Simulation summary

Crystal, Symmetry, Functional, Result
hexagonal Be4TaZr, P6/mmm, r2SCAN, mass per unit volume 6.83 g/cm³; decomposition energy (negative if stable) 18 meV/atom; atomisation energy per atom 5.03 eV/atom; D(E_F) 0.33 per eV per atom
tetragonal Ba5O4, I4/m, r2SCAN+rVV10, mass per unit volume 5.80 g/cm³; decomposition energy (negative if stable) 62 meV/atom; atomisation energy per atom 4.96 eV/atom; D(E_F) 0.31 per eV per atom
monoclinic ZnMg2Te3, Cc, r2SCAN, mass per unit volume 4.30 g/cm³; decomposition energy (negative if stable) 13 meV/atom; atomisation energy per atom 2.83 eV/atom
ScHf2N2, Immm, r2SCAN, mass per unit volume 10.17 g/cm³; decomposition energy (negative if stable) 128 meV/atom; atomisation energy per atom 6.86 eV/atom; D(E_F) 0.46 per eV per atom
BaGd2ZnO5, Pnma, r2SCAN, mass per unit volume 7.71 g/cm³; decomposition energy (negative if stable) -1 meV/atom; atomisation energy per atom 5.95 eV/atom
rhombohedral TaSc16Bi15S48, R3, r2SCAN, mass per unit volume 4.87 g/cm³; decomposition energy (negative if stable) 62 meV/atom; atomisation energy per atom 4.38 eV/atom
monoclinic PtOsSb6, C2/m, r2SCAN+rVV10, mass per unit volume 9.09 g/cm³; decomposition energy (negative if stable) -36 meV/atom; atomisation energy per atom 4.20 eV/atom
Sr2TmGaSe5, Cmc21, r2SCAN+rVV10, mass per unit volume 5.67 g/cm³; decomposition energy (negative if stable) 6 meV/atom